Simulation summary

LAK on r2SCAN geometries run on amorphous InGaZnO4 of low density (5.53 g/cm³), In atom (bonded to 4 O; to 5 O without the defect; 2.80 Å from the defect) at an O vacancy (charge +2; the missing O was bonded to 3 In and 1 Zn; nearest metals In at 2.2 Å, In at 2.4 Å, In at 2.8 Å, In at 3.3 Å and Zn at 3.5 Å) (remark: such values missed their lab check, which had only other elements; a learned potential made the glass; includes a lasting rearrangement of the glass) finished: quadrupole coupling C_Q of ¹¹⁵In = -306 MHz